Crystal & Space group & System & Theory & Remark & Net moment [μB/atom] \\
\hline
CrSbF6 & R-3, no. 148 & - & r²SCAN & - & 0.4 \\
Li2GaMnSe4 & P2/m, no. 10 & ferromagnetic configuration & AM05 & - & 0.5 \\
LaGdNi4Ga2 & P-6m2, no. 187 & at p = 8 GPa & PBEsol & - & 0.9 \\
SmNiSi & I41md & - & PBEsol & - & 1.9 \\
Fe3N2 & I4/mmm, no. 139 & ferromagnetic configuration & HSE06 & - & 2.1 \\
CoFeAl & I4mm, no. 107 & - & PBEsol & - & 1.1 \\
Ba3MnSb2O6 & P-3m1, no. 164 & - & HLE17 & - & 0.4 \\
Ca2MnBiO6 & C2/m & -1.6% uniaxial strain along [010] & PBEsol & - & 0.3 \\
Ba2PtNiSb2 & P-6m2, no. 187 & - & HSE06 & - & 0.1 \\
FeIr2Zn & P4/mmm, no. 123 & under biaxial strain of +3% in the (001) plane, other dimensions fixed & optB88-vdW & - & 0.0 \\
Ba2FeTaO6 & P4/mmm & P4/mmm order with 67% unlike pairs & mBEEF & not the ground state & 0.5 \\
Cs3MnO4 & I-42m & - & rSCAN & - & 0.2 \\
CrFe5Al4 & P4/mmm, no. 123 & - & LDA & - & 0.1 \\
Zr2CrMnCo2 & Cmcm, no. 63 & +3% isotropic strain within the (100) plane & LDA & - & 0.2 \\
BeMnSe2 & I-42d, no. 122 & - & HSE06 & - & 0.0 \\
Hf2IrRhMn2Ga2 & P-4m2, no. 115 & - & r²SCAN & - & 1.1 \\